Computed values

Zr9Pt11 in I4/m by DFT (r2SCAN) -> electrons per atom (filled shells, Zr 4d) 2.9, band centre from the Fermi level (filled shells, Zr 4d) -3.09 eV, electrons per atom (filled shells, Pt 5d) 8.9, band centre from the Fermi level (filled shells, Pt 5d) -3.92 eV
Sr2Ca2Zn3 in R-3m by DFT (r2SCAN) -> electrons per atom (filled shells, Zn 3d) 10, band centre from the Fermi level (filled shells, Zn 3d) -7.21 eV
La4BiTe3 in R-3m by r2SCAN+rVV10 -> electrons per atom (filled shells, La 5d) 2.1, electrons per atom (filled shells, La 4f) 0.2, band centre from the Fermi level (filled shells, La 4f) -1.90 eV, electrons per atom (filled shells, Bi 6s) 1.6, band centre from the Fermi level (filled shells, Bi 6s) -10.89 eV, electrons per atom (filled shells, Bi 6p) 3.7
Mg2PtSr in Cmcm by DFT (r2SCAN) -> electrons per atom (filled shells, Pt 5d) 9.6, band centre from the Fermi level (filled shells, Pt 5d) -3.21 eV
V8Ru in I4/mmm by DFT (r2SCAN) -> electrons per atom (filled shells, V 3d) 4.0, band centre from the Fermi level (filled shells, V 3d) -1.46 eV, electrons per atom (filled shells, Ru 4d) 7.3, band centre from the Fermi level (filled shells, Ru 4d) -3.11 eV
C18H26N4O12Zn in P-1 by r2SCAN+rVV10 -> electrons per atom (filled shells, C 2p) 2.6, band centre from the valence band top (filled shells, C 2p) -5.37 eV, electrons per atom (filled shells, O 2p) 4.8, band centre from the valence band top (filled shells, O 2p) -3.25 eV
AuMgPd4 in Cmmm by DFT (r2SCAN) -> electrons per atom (filled shells, Pd 4d) 9.4, band centre from the Fermi level (filled shells, Pd 4d) -2.35 eV, electrons per atom (filled shells, Au 5d) 9.7, band centre from the Fermi level (filled shells, Au 5d) -4.48 eV
NbO(N2H6)F5·H2O in Pnma by r2SCAN+rVV10 -> electrons per atom (filled shells, N 2p) 3.7, band centre from the valence band top (filled shells, N 2p) -6.59 eV, electrons per atom (filled shells, H 1s) 0.4, band centre from the valence band top (filled shells, H 1s) -6.20 eV, electrons per atom (filled shells, Nb 4d) 2.3, band centre from the valence band top (filled shells, Nb 4d) -2.99 eV